Formula	Space group	Method	Result
Sc3RuIn3Sn2	P-62m	r²SCAN	shortest Ru–In distance 2.75 Å; shortest Sc–Ru distance 2.81 Å; shortest In–Sn distance 2.87 Å
Pd4AuIn3	P4/mmm	r²SCAN	shortest Pd–In distance 2.78 Å; shortest Pd–Au distance 2.83 Å
Tl2PuCl6	C2/m	r2SCAN+rVV10	shortest Pu–Cl distance 2.58 Å; shortest Tl–Cl distance 3.23 Å
FrNiAsO4	R-3	r2SCAN+U	shortest As–O distance 1.67 Å; shortest Ni–O distance 2.08 Å; shortest Fr–O distance 2.98 Å
strontium zinc oxide	I-42d	r²SCAN	shortest Zn–O distance 1.98 Å; shortest Sr–O distance 2.45 Å
Rb3WH7	Fmm2	r²SCAN	shortest W–H distance 1.77 Å; shortest Rb–H distance 2.72 Å
PuRuB4	Pbam	r²SCAN	NN B–B separation 1.73 Å; shortest Ru–B distance 2.27 Å; shortest Pu–B distance 2.64 Å
TlCdMnCl5	C2/c	r2SCAN+U+rVV10	shortest Mn–Cl distance 2.36 Å; shortest Cd–Cl distance 2.52 Å; shortest Tl–Cl distance 3.11 Å
CuPtSe4	P2/m	r²SCAN	shortest Cu–Se distance 2.43 Å; NN Se–Se separation 2.48 Å; shortest Pt–Se distance 2.52 Å
La2Ag5Zn5	Pmmm	r²SCAN	NN Zn–Zn separation 2.63 Å; shortest Ag–Zn distance 2.68 Å; shortest La–Zn distance 3.20 Å
Cu2F3	Imm2	r²SCAN	shortest Cu–F distance 1.97 Å
CuIn3	P21/m	r²SCAN	shortest Cu–In distance 2.74 Å
CrP2S7	C2	r2SCAN+rVV10	shortest P–S distance 2.01 Å; shortest Cr–S distance 2.36 Å
Ba4Cu	I4/m	r²SCAN	shortest Ba–Cu distance 3.45 Å
Ba3Sr3AuIn2	P-62m	r²SCAN	shortest Sr–Au distance 3.28 Å; shortest Ba–In distance 3.73 Å
Cs2CaMgAs2	P-4m2	r2SCAN+rVV10	shortest Ca–As distance 2.86 Å; shortest Mg–As distance 2.86 Å; shortest Cs–As distance 3.79 Å